First-principles data

| Crystal | Space group | System | Functional | Remark | Largest shift of a host atom [Å] |
|---|---|---|---|---|---|
| rock-salt SnSe | - | neutral interstitial H (H_i), periodic cell with 32 atoms | PBEsol | - | 0.287 |
| double perovskite AgCs2SbCl6 | - | neutral Cs interstitial (Cs_i), periodic cell with 30 atoms | PBE | - | 1.923 |
| ZrTiSi4 | P2/c | neutral O interstitial, 36-atom cell | PBEsol | - | 0.418 |
| Ag2Na | No. 227 | neutral interstitial N (N_i), periodic cell with 24 atoms | PBEsol | - | 0.418 |
| PbMgSeTe | R3m | neutral Mg interstitial, 28-atom cell | r2SCAN | - | 0.515 |
| MoP | P3m1 | neutral B interstitial, 36-atom cell | PBE | - | 0.129 |
| Fe4ScLuO8 | No. 12 | neutral Lu interstitial (Lu_i), periodic cell with 28 atoms | PBEsol | not the ground state | 1.267 |
| Bi3Se4 | R-3m | neutral N interstitial, 28-atom cell | r²SCAN+D3(BJ) | - | 0.679 |